DFT results

Crystal  Space group  System  Functional  Result
C$_4$H$_{12}$Al$_2$B$_{12}$Cl$_{12}$  P2$_1$/c, #14  at 2 gigapascals  HSE06+D3  longest B bond length in the first coordination shell 1.800 Å; relative volume change -13.37 %
CoPdB$_2$  P2$_1$/c, #14  ε_[010] = +1%, uniaxial  DFT-PBEsol  longest B bond length in the first coordination shell 1.825 Å; mean transverse strain ε$_{trans}$ -0.393 %
MnB$_4$  Pnnm, #58  -  DFT-PBEsol  longest B bond length in the first coordination shell 2.133 Å
C$_6$H$_6$BIO$_2$  P$\bar{1}$, #2  at 1 gigapascals  HSE06+D3  longest B bond length in the first coordination shell 1.363 Å; relative volume change -8.007 %
TaNi2B4  Immm  -  DFT-r2SCAN  longest B bond length in the first coordination shell 1.841 Å
Fe2AlB2  Cmmm  +1.2% uniaxial strain along [100]  DFT-r2SCAN  longest B bond length in the first coordination shell 1.750 Å; mean transverse strain ε$_{trans}$ -0.282 %
BF$_2$  P2$_1$/c, #14  at 0.5 gigapascals  HSE06+D3  longest B bond length in the first coordination shell 1.328 Å; relative volume change -4.362 %
CrB-type NbB  Cmcm  -  DFT-r2SCAN  longest B bond length in the first coordination shell 1.883 Å
Mn$_3$B$_4$  Immm, #71  -  DFT-PBEsol  longest B bond length in the first coordination shell 1.759 Å
B7N3P3As  Imm2  +2.4% uniaxial strain along [001]  DFT-r2SCAN  longest B bond length in the first coordination shell 1.976 Å; mean transverse strain ε$_{trans}$ -0.439 %
Mn$_2$B  Fddd, #70  biaxial ε$_∥$ = +1.5%, (100) plane  DFT-r2SCAN  longest B bond length in the first coordination shell 2.167 Å; ε$_{zz}$ (z normal to the (100) plane) -0.909 %
FeB-type MnB  Pnma  +1.5% biaxial strain in the (010) plane  DFT-r2SCAN  longest B bond length in the first coordination shell 1.795 Å; ε$_{zz}$ (z normal to the (010) plane) -0.791 %
Mn$_3$FeB$_3$C  Pm, #6  biaxial ε$_∥$ = +0.8%, (001) plane  DFT-PBEsol  longest B bond length in the first coordination shell 1.775 Å; ε$_{zz}$ (z normal to the (001) plane) -0.855 %
Al$_4$B$_2$N$_2$As$_3$P  P1, #1  at 5 gigapascals  DFT-HSE06  longest B bond length in the first coordination shell 1.542 Å; relative volume change -3.571 %
NaB$_6$C  Amm2, #38  biaxial ε$_∥$ = +2%, (001) plane  DFT-HSE06  longest B bond length in the first coordination shell 1.930 Å; ε$_{zz}$ (z normal to the (001) plane) -0.501 %
PdPtB  P2/m, #10  biaxial ε$_∥$ = +2.25%, (001) plane  DFT-r2SCAN  longest B bond length in the first coordination shell 2.177 Å; ε$_{zz}$ (z normal to the (001) plane) -3.260 %